formula	space group	system	theory	remark	result
monoclinic B7N4P3	Cm	2D sheet, 1 layer	HSE06+D3	-	theoretical minimum direct energy gap 2.208 eV
Sc6Au5Ga	Cmmm	(010) surface, 14.3 Å film	r2SCAN	-	mean nearest-neighbour (NN) spacing 2.837 angstrom; vertical distance between the film's topmost and bottommost nuclei 12.06 angstrom; shortest interatomic distance 2.775 angstrom
monoclinic GaAl4P2Sb3	Cm	(010) face, 8.3 Å film	HSE03	doubtful: it includes the strain energy of another functional's geometry	surface formation energy 0.63 J/m²
Sr4GeS5	I4	-	PBEsol	doubtful: the cell's symmetry or starting geometry may have kept it from a lower structure	theoretical maximum gap around the Fermi energy 2.195 eV; theoretical occupied-unoccupied gap 2.195 eV
rhombohedral BaSrZnAl	R3m	-	r2SCAN	-	mean density of states in a window of roughly ±0.4 eV centred on EF 0.890 states/eV per atom
NaCl-type scandium phosphide	-	-	HSE06	-	mean density of states in a window of roughly ±0.4 eV centred on EF 0.075 states/eV per atom
Mg5Rh6Bi	-	thin film exposing the (010) face, about 13 Å thick ({110} on the underlying cubic axes)	PBEsol	-	lattice parameter a 4.419 angstrom; b-axis lattice constant 6.235 angstrom; mean nearest-neighbour (NN) spacing 2.662 angstrom; separation of the outermost nuclei along the surface normal 11.41 angstrom
trigonal Ti2V4W3	P-3m1	(10-10) face, 11.3 Å film	PBEsol	-	surface formation energy 3.07 J/m²
cubic Sc4Ir7Ge6	Im-3m	Ge-site Zn (Zn_Ge), 1 in 12	vdW-DF-cx	-	mean density of states in a window of roughly ±0.4 eV centred on EF 0.437 states/eV per atom
Mo3Ru	Pm-3n	Co substituting for Ru, 25% Co	vdW-DF-C09	-	mean density of states in a window of roughly ±0.4 eV centred on EF 1.118 states/eV per atom; total magnetic moment per cell 0.000 μ_B; largest local magnetic moment (spin contribution) 0.000 μ_B
trigonal Na2RuF6	P-31m	-	AM05	-	mean density of states in a window of roughly ±0.4 eV centred on EF 0.459 states/eV per atom; spin polarization ratio near the Fermi energy -99.31 %; largest local magnetic moment (spin contribution) 1.533 μ_B
tetragonal ScPt2Si2	P4/nmm	Sc-site Zr (Zr_Sc), 1 in 8	HSE06	doubtful: it includes the strain energy of another functional's geometry	substitutional energy 0.07 eV
hexagonal YPd6Ga4	P-6m2	Ga-site Zn (Zn_Ga) (9-fold site), 1 in 12	vdW-DF3-opt1	doubtful: it includes the strain energy of another functional's geometry	substitutional energy 0.61 eV
orthorhombic Zn2TaN3	Cmc2_1	(100) face, 9.7 Å film	SCAN+rVV10	doubtful: it includes the strain energy of another functional's geometry	surface formation energy 1.28 J/m²
tetragonal VW4Si3	I4/mcm	(100) face, 9.6 Å film	rev-vdW-DF2	-	mean density of states in a window of roughly ±0.2 eV centred on EF 0.702 states/eV per atom
tetragonal BaPt2Al2	P4/nmm	(100) face, 6.6 Å film	r²SCAN+SOC	doubtful	mean density of states in a window of roughly ±0.2 eV centred on EF 0.382 states/eV per atom
Mg2MnIr5B2	P4/mbm	neutral Mn-on-Mg antisite, 40-atom cell	PBEsol	not the ground state	average nearest-neighbor outward relaxation at the defect site -0.019 angstrom; largest displacement magnitude among host-lattice atoms 0.034 angstrom
NbS	P3m1	Ag substituting for Nb, 1 in 18	r2SCAN	-	lattice parameter a 3.310 angstrom; lattice constant c 3.335 angstrom; ⟨d⟩ from the doped site to its 6 NNs 2.612 angstrom; lattice volume change on a per-atom basis 1.227 %
tetragonal TiCuGeSi	P4/nmm	neutral Si antisite on the Cu site (Si_Cu), 32-atom cell	EV93	-	mean density of states in a window of roughly ±0.4 eV centred on EF 0.305 states/eV per atom
ScHf5N6	C2/m	neutral Hf vacancy (site 3 of 3), 36-atom cell, from the pure elements	r²SCAN+SOC	doubtful: it includes the strain energy of another functional's geometry	formation energy 1.56 eV
cubic perovskite strontium ferrate(IV)	Pm-3m	Fe-site Zn (Zn_Fe), 1 in 8	PBEsol	doubtful	substitutional energy 1.19 eV
KAs	P212121	(001) surface, 5.8 Å film	r2SCAN	-	electron affinity (EA) 0.83 eV
cubic Ni3PdAl4Pb4	P-43m	-	PBEsol	-	average volume per atom 18.9 Å^3/atom
Ag4Zn5	I4/mmm	(100) surface, 12.4 Å film	r2SCAN	-	mean density of states in a window of roughly ±0.2 eV centred on EF 0.273 states/eV per atom